PtF6 adsorbed on the Pt (111) facet
functional: rev-vdW-DF2
minimum adsorbate–surface F–Pt distance: 2.14 Å
maximum Pt-F bond length within the adsorbate: 2.02 Å